## amorphous-phase InGaZnO<sub>4</sub>, In atom (with a share of the trapped electrons; neighbours O at 2.15, 2.20, 2.35 and 2.37 Å; nearest metal Zn at 2.88 Å; 1.84 Å from the defect) at an O vacancy (charge 0; the missing O was bonded to 2 In and 1 Zn; nearest metals Zn at 1.7 Å, In at 1.8 Å, In at 2.2 Å, Zn at 2.7 Å and Zn at 3.1 Å)
r²SCAN results
remark: not checked against measurements; a learned potential made the glass; with the core hole its sign may differ
In 1s XPS binding energy shift (initial-state approximation) referenced to the mean of all In sites in the defect-free film: 0.55 eV
ΔE<sub>B</sub>(In 1s, initial state) with respect to the same site in the defect-free cell: 0.25 eV

## amorphous InGaO_x (In/Ga = 3/1), In atom (bonded to 6 O; 3.53 Å from the defect) at an O vacancy holding two H (charge 0; as two H on metals; the missing O was bonded to 2 In and 2 Ga; nearest metals Ga at 2.1 Å, In at 2.1 Å, Ga at 2.2 Å, In at 2.5 Å and Ga at 3.3 Å)
r²SCAN results
remark: not checked against measurements; a learned potential made the glass; with the core hole its sign may differ
In 1s XPS binding energy shift (initial-state approximation) referenced to the mean of all In sites in the defect-free film: -0.31 eV
ΔE<sub>B</sub>(In 1s, initial state) with respect to the same site in the defect-free cell: -0.02 eV

## non-crystalline In–Ga–Zn oxide with [In]:[Ga]:[Zn] = 3:1:1, In atom (bonded to 6 O; 3.11 Å from the defect) at interstitial H (charge +1; as a hydroxyl; nearest metals In at 2.6 Å, In at 2.7 Å, Zn at 2.9 Å, In at 2.9 Å and In at 3.1 Å)
r²SCAN results
remark: not checked against measurements; a learned potential made the glass; without the cell's charged background, about 0.2 eV higher per unit of positive charge; with the core hole its sign may differ
In 1s XPS binding energy shift (initial-state approximation) referenced to the mean of all In sites in the defect-free film: 0.38 eV
ΔE<sub>B</sub>(In 1s, initial state) with respect to the same site in the defect-free cell: 0.08 eV

## non-crystalline In–Ga–Zn oxide with [In]:[Ga]:[Zn] = 4:2:3, In atom (bonded to 5 O; 3.77 Å from the defect) at an O vacancy holding two H (charge 0; as two H on metals; the missing O was bonded to 3 In; nearest metals In at 1.9 Å, In at 2.2 Å, In at 2.3 Å, Zn at 2.9 Å and Zn at 3.2 Å)
r²SCAN results
remark: not checked against measurements; a learned potential made the glass; with the core hole its sign may differ
In 1s XPS binding energy shift (initial-state approximation) referenced to the mean of all In sites in the defect-free film: 0.11 eV
ΔE<sub>B</sub>(In 1s, initial state) with respect to the same site in the defect-free cell: -0.03 eV

## amorphous In-Zn oxide (In:Zn = 1:1), In atom (bonded to 6 O; 3.15 Å from the defect) at interstitial H (charge +1; as a hydroxyl; nearest metals In at 2.5 Å, In at 2.6 Å, In at 2.9 Å, In at 3.2 Å and Zn at 3.2 Å)
r²SCAN results
remark: not checked against measurements; a learned potential made the glass; includes a lasting rearrangement of the glass; without the cell's charged background, about 0.2 eV higher per unit of positive charge; with the core hole its sign may differ
In 1s XPS binding energy shift (initial-state approximation) referenced to the mean of all In sites in the defect-free film: -0.10 eV
ΔE<sub>B</sub>(In 1s, initial state) with respect to the same site in the defect-free cell: -0.11 eV

## amorphous InGaO_x (In/Ga = 1/5), In atom (bonded to 5 O; 3.94 Å from the defect) at an O vacancy holding one H (charge +1; as H on metal; the missing O was bonded to 3 Ga; nearest metals Ga at 1.8 Å, Ga at 2.2 Å, Ga at 2.3 Å, Ga at 2.8 Å and Ga at 3.4 Å)
r²SCAN results
remark: not checked against measurements; a learned potential made the glass; without the cell's charged background, about 0.2 eV higher per unit of positive charge; with the core hole its sign may differ
In 1s XPS binding energy shift (initial-state approximation) referenced to the mean of all In sites in the defect-free film: 0.35 eV
ΔE<sub>B</sub>(In 1s, initial state) with respect to the same site in the defect-free cell: 0.03 eV

## amorphous In-Ga oxide (In:Ga = 2:1), In atom (bonded to 6 O; 3.53 Å from the defect) at an O vacancy holding one H (charge -1; as H on metal; the missing O was bonded to 2 In and 1 Ga; nearest metals In at 1.4 Å, In at 1.9 Å, Ga at 2.2 Å, In at 3.4 Å and In at 3.4 Å)
r²SCAN results
remark: not checked against measurements; a learned potential made the glass; metals trap two of the electrons, and in HSE06 such forms are almost never as stable as charge +1; without the cell's charged background, about 0.2 eV higher per unit of positive charge; with the core hole its sign may differ
In 1s XPS binding energy shift (initial-state approximation) referenced to the mean of all In sites in the defect-free film: -0.28 eV
ΔE<sub>B</sub>(In 1s, initial state) with respect to the same site in the defect-free cell: 0.05 eV

## non-crystalline In–Ga–Zn oxide with [In]:[Ga]:[Zn] = 2:1:1, In atom (bonded to 4 O; 3.34 Å from the defect) at an O vacancy holding one H (charge +1; as H on metal; the missing O was bonded to 3 In and 1 Zn; nearest metals In at 1.9 Å, In at 2.5 Å, Zn at 2.6 Å, In at 2.7 Å and In at 3.3 Å)
r²SCAN results
remark: not checked against measurements; a learned potential made the glass; includes a lasting rearrangement of the glass; without the cell's charged background, about 0.2 eV higher per unit of positive charge; with the core hole its sign may differ
In 1s XPS binding energy shift (initial-state approximation) referenced to the mean of all In sites in the defect-free film: 0.56 eV
ΔE<sub>B</sub>(In 1s, initial state) with respect to the same site in the defect-free cell: 0.11 eV

## non-crystalline In–Ga–Zn oxide with [In]:[Ga]:[Zn] = 4:1:1, In atom (bonded to 6 O; 3.82 Å from the defect) at interstitial H (charge -1; as H on metal; nearest metals In at 1.8 Å, In at 2.0 Å, In at 2.9 Å, In at 3.0 Å and Ga at 3.0 Å)
r²SCAN results
remark: not checked against measurements; a learned potential made the glass; usually not the lowest form at this charge; without the cell's charged background, about 0.2 eV higher per unit of positive charge; with the core hole its sign may differ
In 1s XPS binding energy shift (initial-state approximation) referenced to the mean of all In sites in the defect-free film: -0.36 eV
ΔE<sub>B</sub>(In 1s, initial state) with respect to the same site in the defect-free cell: -0.17 eV

## non-crystalline In–Ga–Zn oxide with [In]:[Ga]:[Zn] = 5:1:6, In atom (bonded to 6 O; to 5 O without the defect; 3.75 Å from the defect) at an O vacancy (charge 0; the missing O was bonded to 3 In; nearest metals In at 1.3 Å, In at 2.2 Å, In at 3.0 Å, Zn at 3.3 Å and In at 3.3 Å)
r²SCAN results
remark: not checked against measurements; a learned potential made the glass; includes a lasting rearrangement of the glass; with the core hole its sign may differ
In 1s XPS binding energy shift (initial-state approximation) referenced to the mean of all In sites in the defect-free film: 0.00 eV
ΔE<sub>B</sub>(In 1s, initial state) with respect to the same site in the defect-free cell: -0.05 eV

## non-crystalline In–Ga–Zn oxide with [In]:[Ga]:[Zn] = 10:1:1, In atom (bonded to 4 O; to 5 O without the defect; 3.04 Å from the defect) at an O vacancy (charge 0; the missing O was bonded to 4 In; nearest metals In at 2.0 Å, In at 2.0 Å, In at 2.5 Å, In at 3.0 Å and Zn at 3.4 Å)
r²SCAN results
remark: not checked against measurements; a learned potential made the glass; it may ionize in a larger cell; with the core hole its sign may differ
In 1s XPS binding energy shift (initial-state approximation) referenced to the mean of all In sites in the defect-free film: 0.42 eV
ΔE<sub>B</sub>(In 1s, initial state) with respect to the same site in the defect-free cell: 0.06 eV

## non-crystalline In–Ga–Zn oxide with [In]:[Ga]:[Zn] = 2:2:1, In atom (bonded to 5 O; to 4 O without the defect; 3.89 Å from the defect) at interstitial H (charge -1; as H on metal; nearest metals Ga at 1.5 Å, Ga at 2.5 Å, In at 2.6 Å, In at 3.0 Å and In at 3.1 Å)
r²SCAN results
remark: not checked against measurements; a learned potential made the glass; usually not the lowest form at this charge; includes a lasting rearrangement of the glass; without the cell's charged background, about 0.2 eV higher per unit of positive charge; with the core hole its sign may differ
In 1s XPS binding energy shift (initial-state approximation) referenced to the mean of all In sites in the defect-free film: 0.45 eV
ΔE<sub>B</sub>(In 1s, initial state) with respect to the same site in the defect-free cell: -0.09 eV

## non-crystalline In–Ga–Zn oxide with [In]:[Ga]:[Zn] = 3:1:2, In atom (bonded to 6 O; to 5 O without the defect; 2.95 Å from the defect) at interstitial H (charge +1; as a hydroxyl; nearest metals Zn at 2.4 Å, In at 2.5 Å, Ga at 2.6 Å, Ga at 2.9 Å and In at 2.9 Å)
r²SCAN results
remark: not checked against measurements; a learned potential made the glass; includes a lasting rearrangement of the glass; without the cell's charged background, about 0.2 eV higher per unit of positive charge; with the core hole its sign may differ
In 1s XPS binding energy shift (initial-state approximation) referenced to the mean of all In sites in the defect-free film: 0.10 eV
ΔE<sub>B</sub>(In 1s, initial state) with respect to the same site in the defect-free cell: -0.15 eV

## amorphous-phase In<sub>2</sub>O<sub>3</sub>, In atom (with a share of the trapped electrons; neighbours O at 2.12, 2.17, 2.23 and 2.30 Å; nearest metal In at 3.02 Å; 2.59 Å from the defect) at interstitial H (charge -1; as a hydroxyl; nearest metals In at 2.6 Å, In at 2.7 Å, In at 2.7 Å, In at 2.8 Å and In at 2.9 Å)
r²SCAN results
remark: not checked against measurements; a learned potential made the glass; it may ionize in a larger cell; metals trap two of the electrons, and in HSE06 such forms are almost never as stable as charge +1; without the cell's charged background, about 0.2 eV higher per unit of positive charge; with the core hole its sign may differ
In 1s XPS binding energy shift (initial-state approximation) referenced to the mean of all In sites in the defect-free film: 0.33 eV
ΔE<sub>B</sub>(In 1s, initial state) with respect to the same site in the defect-free cell: 0.27 eV

## amorphous In-Ga oxide (In:Ga = 1:1), In atom (bonded to 7 O; 3.22 Å from the defect) at interstitial H (charge -1; as H on metal; nearest metals In at 1.9 Å, In at 2.3 Å, In at 2.7 Å, In at 3.2 Å and Ga at 3.4 Å)
r²SCAN results
remark: not checked against measurements; a learned potential made the glass; usually not the lowest form at this charge; without the cell's charged background, about 0.2 eV higher per unit of positive charge; with the core hole its sign may differ
In 1s XPS binding energy shift (initial-state approximation) referenced to the mean of all In sites in the defect-free film: 0.19 eV
ΔE<sub>B</sub>(In 1s, initial state) with respect to the same site in the defect-free cell: -0.03 eV

## amorphous In-Ga-Zn oxide (In:Ga:Zn = 1:1:4), In atom (bonded to 5 O; 3.80 Å from the defect) at an O vacancy holding one H (charge -1; as H on metal; the missing O was bonded to 1 In and 3 Zn; nearest metals Ga at 1.5 Å, In at 1.8 Å, Zn at 2.5 Å, Zn at 2.6 Å and Zn at 3.3 Å)
r²SCAN results
remark: not checked against measurements; a learned potential made the glass; metals trap two of the electrons, and in HSE06 such forms are almost never as stable as charge +1; without the cell's charged background, about 0.2 eV higher per unit of positive charge; with the core hole its sign may differ
In 1s XPS binding energy shift (initial-state approximation) referenced to the mean of all In sites in the defect-free film: -0.29 eV
ΔE<sub>B</sub>(In 1s, initial state) with respect to the same site in the defect-free cell: -0.14 eV

## amorphous In-Zn oxide (In:Zn = 2:1), In atom (bonded to 6 O; 3.49 Å from the defect) at an O vacancy holding two H (charge +2; as one H on metal and a hydroxyl; the missing O was bonded to 4 In; nearest metals In at 2.1 Å, In at 2.2 Å, In at 2.7 Å, In at 3.1 Å and In at 3.5 Å)
r²SCAN results
remark: not checked against measurements; a learned potential made the glass; without the cell's charged background, about 0.2 eV higher per unit of positive charge; with the core hole its sign may differ
In 1s XPS binding energy shift (initial-state approximation) referenced to the mean of all In sites in the defect-free film: 0.08 eV
ΔE<sub>B</sub>(In 1s, initial state) with respect to the same site in the defect-free cell: 0.08 eV